Computed values

B33 ZrNi in Cmcm (-1.6% biaxial strain in the (001) plane) was studied in r²SCAN, where its density of states within about 0.2 eV of the Fermi energy equals 0.568 states/eV per atom, its average vF equals 3.407 10⁵ m/s, its strain energy Es equals 4.899 meV atom⁻¹ and its average in-plane stress (tensile positive) equals -2.830 GPa.
BiP2 in P21/m was studied in LDA, where its density of states within about 0.2 eV of the Fermi energy equals 0.315 states/eV per atom.
Within GGA-PBEsol, InAg2Mg in Fm-3m (uniaxial [111] strain of -1.5%) (remark: doubtful: the k-mesh, or the interpolation on it, may be too coarse) is found to have a density of states within about 0.2 eV of the Fermi energy of 0.202 states/eV per atom and an average vF of 14.16 10⁵ m/s.
Within GGA-PBEsol, B2 AgSc in Pm-3m is found to have a density of states within about 0.2 eV of the Fermi energy of 0.819 states/eV per atom and an average vF of 4.524 10⁵ m/s.
TaHfSiGe in Pmm2 (P = 16 GPa) was studied in LDA+SOC, where its density of states within about 0.2 eV of the Fermi energy equals 0.445 states/eV per atom.
AuCuPdGe in F-43m (P = 5 GPa) was studied in GGA-PBEsol, where its density of states within about 0.2 eV of the Fermi energy equals 0.302 states/eV per atom and its average vF equals 9.113 10⁵ m/s.
Within r²SCAN, RuIrGeSi in P21 is found to have a density of states within about 0.2 eV of the Fermi energy of 0.663 states/eV per atom.
Within vdW-DF-C09, PtIr7 in Cmmm (ε_biax = -1.2% in the (010) plane) is found to have a density of states within about 0.2 eV of the Fermi energy of 0.956 states/eV per atom, a strain energy Es of 6.629 meV atom⁻¹ and an average in-plane stress (tensile positive) of -6.893 GPa.